| Compound | Space group | Case | Functional | Remark | Result |
|---|---|---|---|---|---|
| gas-phase reaction La(NEt2)3 → LaH(NEt2)2 + EtN=CHMe | - | - | CCSD(T)//PBE0-D3(BJ) | not checked against measurements; the saddle lies below the separated products | ΔH‡ (298 K), one step 90.4 kJ/mol |
| gas-phase dissociative electron attachment e⁻ + 2-C4F8 → CF3CFCCF3⁻ + F | - | parent molecule: (E)-octafluoro-2-butene | PBE0-D3(BJ)//ωB97X-D3(BJ) | not checked against measurements | thermodynamic energy threshold E_thr at 0 K 1.85 eV |
| B2H6 on the bare iridium (111) surface | - | coverage 0.98 per nm², reacted: split into B2H3 (on Ir) and 3 × H (on Ir), 4 B-H bonds opened | rev-vdW-DF2 | the same calculation in r2SCAN+rVV10 missed its lab check | E_ads for reactive adsorption from the gas phase (negative if exothermic) -2.78 eV |
| gas-phase dissociative electron attachment e⁻ + Ta(O)Me3 → TaMe3⁻ + O | - | - | CCSD(T)//ωB97X-D3(BJ) | not checked against measurements; a ground state's spin is unsure | thermodynamic energy threshold E_thr at 0 K 8.27 eV |
| Ta | Im-3m | substitutional ruthenium impurity | optB86b-vdW on r2SCAN geometries | not checked against measurements | Ru defect formation energy (reference: elemental bulk Ru) -1.07 eV |
| amorphous In-Zn-O with In:Zn = 1:1 | - | In atom (bonded to 6 O at 2.12 to 2.34 Å) (the lower in coupling of 2 such), defect-free, quenched sample 4 | r2SCAN | such values missed their lab check, which had only other elements; a learned potential made the glass | nuclear quadrupole interaction constant C_Q(¹¹⁵In) 171 MHz; EFG asymmetry parameter η 0.67 |
| amorphous SiO2 with 4.1 OH/nm² | - | reaction C5H9O2* + H* → tBuCOOH at a full inhibitor layer of pivalic acid (bound by tBuCOOH + OH* → C5H9O2* + H2O; 2.8 per nm²), 1.45 nm² cell | transition-state theory on rev-vdW-DF2//r2SCAN+rVV10 | r2SCAN+rVV10 missed its lab check on layers' densities and losses; an approximate top, which may be no true saddle; an unconfirmed saddle; one patch of a glass that a learned potential made; the loss may only thin the layer; the saddle covers only part of the step; the slab has a lower form; with estimated vibrations | log10 of the net rate per site in s⁻¹ at 150 °C, ignoring competing reactions -1.3; log10 of the net rate per site in s⁻¹ at 250 °C, ignoring competing reactions 2.4; log10 of the net rate per site in s⁻¹ at 350 °C, ignoring competing reactions 4.7; log10 of the net rate per site in s⁻¹ at 450 °C, ignoring competing reactions 6.0 |
| amorphous In-Ga-O with In:Ga = 1:1 | - | In atom (bonded to 6 O at 2.06 to 2.43 Å), defect-free, quenched sample 2 | HSE06 on r2SCAN geometries | such values missed their lab check, which had only other elements; a learned potential made the glass | nuclear quadrupole interaction constant C_Q(¹¹⁵In) -221 MHz |
| gas-phase reaction CH3C(O)NCH2 → CH3CO + CH2N | - | - | r2SCAN-D4//PBE0-D3(BJ) | not checked against measurements | reaction enthalpy at 298 K 288.2 kJ/mol |
| the reaction H2O* → OH* + H* on Ru(10-15) precovered with 8.9 O per nm² | - | 1.35 nm² cell | optB88-vdW//rev-vdW-DF2 | not checked against measurements; the layer rearranges into a higher form than its reference, and a lower one may exist; the search may have missed a lower arrangement of the layer | reaction energy at infinite separation of the adsorbed species 0.58 eV |
| C | Fd-3m | interstitial Cu | G0W0@r2SCAN + r2SCAN relaxation energies | a lower state may be missing; less sure for a partly filled d or f shell; the host's gap may be too narrow; not converged with the cell's size; not checked against measurements | E(+1/0) - E_VBM 3.63 eV |
| the gas-phase protolysis Rh(EtCp)(CO)2 + HI → RhI(CO)2 + EtCpH | - | EtCpH: 1-ethylcyclopentadiene | PW6B95-D3(BJ)//ωB97X-D3(BJ) | the same calculation in ωB97M-V missed its lab check on transition metals' reaction enthalpies | enthalpy of reaction at 298 K 69.0 kJ/mol |
| 4H-SiC | - | calcium dopant on a silicon site, on the quasi-cubic site of Si, net spin 1 μB at charge +1 and 2 μB at charge 0 | HISS | the spin is unsure; may be a broken-symmetry spin state; this method missed its lab check | E(+1/0) - E_VBM 0.90 eV; E_CBM - E(+1/0) 2.79 eV |
| gas-phase unimolecular decomposition of the TaFCl2 cation to TaCl2 + F⁺ | - | - | ωB97M-V//ωB97X-D3(BJ) | not checked against measurements; a ground state's spin is unsure | dissociation energy at 0 K 16.12 eV |
| amorphous HfO2 with 6.7 OH/nm² | - | reaction O-H* + Ru(EtCp)(NC4H4) → O-Ru(NC4H4)* + EtCpH (Ru(EtCp)(NC4H4) = (ethylcyclopentadienyl)(pyrrolyl)ruthenium), 1.19 nm² cell, gas at 10 Pa | transition-state theory on rev-vdW-DF2//r2SCAN+rVV10 | this method missed its lab check on sticking probabilities; one patch of a glass that a learned potential made; with estimated vibrations | log10 of the net rate per site in s⁻¹ at 150 °C, ignoring competing reactions -13.7; log10 of the net rate per site in s⁻¹ at 250 °C, ignoring competing reactions -9.1; log10 of the net rate per site in s⁻¹ at 350 °C, ignoring competing reactions -7.8; log10 of the net rate per site in s⁻¹ at 450 °C, ignoring competing reactions -7.1 |
| hexagonal BN | - | hydrogen–hydrogen complex (H_i–H_i), at the measured lattice, charge +1, spin 1/2, about Cs symmetry, nucleus: B with 3 N at 1.44 to 1.45 Å, 3.03 Å from the atom with the most spin, mean of 2 alike | PBEsol on HSE06 geometries | this charge is never the stable one | isotropic hyperfine parameter a for ¹¹B -4.26 MHz; b(¹¹B) (A∥ = a + 2b) 0.82 MHz; nuclear quadrupole coupling constant of ¹¹B 3.39 MHz; atomic spin population (Voronoi partitioning) 0.006 electrons |
| InGaZnO4 | P2/m | tungsten–nitrogen complex (W_In–N_O), Ga and Zn ordered in rows, charge +2, on the In site with 6 O at 2.17 to 2.23 Å and the O site with 1 Ga at 1.94 Å and 3 In at 2.21 to 2.23 Å, atom: N with 1 W at 1.80 Å, 1 Ga at 2.05 Å and 2 In at 2.41 to 2.42 Å, part of the defect | r2SCAN ΔSCF | such values missed their lab check | N 1s XPS chemical shift vs. N on the O site (q = -1) 2.18 eV; initial-state N 1s binding-energy shift with respect to the N_O defect with charge -1 2.38 eV; final-state screening term in ΔEB(N 1s) relative to N_O(q = -1) -0.20 eV |
| freestanding Hf0.5Zr0.5O2 membrane with (001) faces and 6 cation layers, derived from the tetragonal P42/nmc polymorph | - | indexed on a 3.6 × 3.6 × 5.2 Å cell, Hf and Zr in alternate planes, at +3% biaxial strain, bare, held to its symmetry | r2SCAN+rVV10 | not checked against measurements | bulk stress σxx at the same strain (x along the 5.21 Å in-plane cell edge, tension positive) 16.67 GPa; yy component of the bulk stress tensor at equal strain (x along the 5.21 Å cell vector, z along the film normal, positive for tension) 16.50 GPa; absolute value of the bulk shear stress τxy at the film's strain (x along the 5.21 Å lattice vector, z along the film normal) 0.02 GPa |
| amorphous In-Ga-O with In:Ga = 1:2 | - | O atom (bonded to 2 In and 2 Ga; 2.49 Å from the defect) at interstitial H (charge -1; as a hydroxyl; nearest metals Ga at 2.3 Å, Ga at 2.5 Å, In at 2.7 Å, Ga at 2.9 Å and In at 3.1 Å) | HSE06 on r2SCAN geometries | such values missed their lab check; a learned potential made the glass; metals trap two of the electrons, and in HSE06 such forms are almost never as stable as charge +1 | NQCC C_Q for ¹⁷O 3.51 MHz |
| dissociation step *Ti(NH2)F3 → *TiF3 + *NH2 on the (100) facet of TiN terminated by both N and Ti | - | - | r2SCAN+rVV10//rev-vdW-DF2 | this method puts whole depositions too far uphill | reaction energy at infinite separation of the adsorbed species 1.93 eV |
| gas-phase reaction Zr2Cl8 → 2 ZrCl4 | - | - | CCSD(T)//PBE0-D3(BJ) | not checked against measurements | enthalpy change of dissociation at 298 K 43.0 kJ/mol |
| clean Si(100)-p(2×2) with buckled dimers | - | band of the C-H stretch of CH3 bonded to N (one mode per cell) at the reacting site after the step Hf(NEtMe)4 → Hf(NEtMe)3* + NEtMe*, 1.2 nm² cell | rev-vdW-DF2 | not checked against measurements; the product may have lower forms | IR intensity per cell with the field normal to the surface 13 km/mol |
| HfAl | Cmcm | hafnium vacancy | r2SCAN | - | defect relaxation volume (96-site supercell) -3.8 Å3 |
| In-Ga-Zn oxide (amorphous, 2:1:1 metal atomic ratio) | - | O atom (bonded to 1 In, 1 Ga and 2 Zn; 3.53 Å from the defect) at interstitial H (charge +1; as a hydroxyl; nearest metals Ga at 2.3 Å, In at 2.4 Å, Ga at 2.5 Å, Ga at 2.8 Å and In at 3.0 Å) | HSE06 on r2SCAN geometries | such values missed their lab check; a learned potential made the glass | NQCC C_Q for ¹⁷O 3.31 MHz |